{"compound": "orthorhombic CsKCl2", "space_group": "Cmcm, no. 63", "method": "PBEsol", "formation energy [eV/atom]": -1.95}
{"compound": "trigonal PdNi2", "space_group": "P-3m1, no. 164", "method": "MEAM (force field)", "bulk modulus [GPa]": 187}
{"compound": "GeAs", "space_group": "I4mm", "system": "(100) surface, 16.8 Å film", "method": "PBE", "mean distance to the nearest neighbour [Å]": 2.521, "distance between the film's outermost nuclei [Å]": 14.78, "shortest distance between two atoms [Å]": 2.511}
{"compound": "germanium", "method": "GFN1-xTB (tight binding)", "bulk modulus [GPa]": 69, "lab value": "bulk modulus 76 GPa (isotropic aggregate from single-crystal elastic data)"}
{"compound": "2H-VS2", "space_group": "P63/mmc", "system": "sheet, 1 layer", "method": "LDA", "density of states within about 0.2 eV of the Fermi level [states/eV per atom]": 0.635, "spin polarisation near the Fermi level [%]": -15.27, "largest spin moment on one atom [μB]": 0.794}
{"compound": "platinum(001) slab", "system": "film 11.9 angstroms in thickness", "method": "LDA", "work function [eV]": 6.09, "lab value": "Pt (Fm-3m): work function 5.65 eV (thermionic)"}
{"compound": "MgZnO2", "space_group": "Cmmm", "method": "PBEsol", "calculated widest gap near the Fermi level [eV]": 1.965, "calculated gap between filled and empty levels [eV]": 1.965, "lab value": "Mg0.5Zn0.5O (alloy): band gap 4.5 eV (film)"}
{"compound": "palladium(001) slab", "system": "film 9.7 angstroms in thickness", "method": "PET-MAD-S 1.6 (machine-learned potential)", "surface energy [J/m2]": 1.74, "lab value": "Pd (fcc, Fm-3m): mean surface energy 2.1 J/m²"}